At the optB88-vdW//rev-vdW-DF2 level, the surface reaction CH₃NC(CH₂)O(ads) + O(ads) → CH₃NC(CH)O(ads) + OH(ads) on Ru(101̄1) (remark: the same calculation in rev-vdW-DF2 missed its lab check) shows an energy barrier measured from the isolated adsorbed reactants of 1.43 eV.
At the optB88-vdW//rev-vdW-DF2 level, the reaction Mo((CH3)3CN)2(N(CH3)2)2* + O* → Mo(CH3C(CH2)(CH3)N)((CH3)3CN)(N(CH3)2)2* + OH* on Mo(110) precovered with 9.1 O per nm² (1.75 nm² cell) (remark: the same calculation in rev-vdW-DF2 missed its lab check on clean surfaces' barriers; the layer rearranges into a higher form than its reference, and a lower one may exist) shows an energy barrier measured from the isolated adsorbed reactants of 1.77 eV.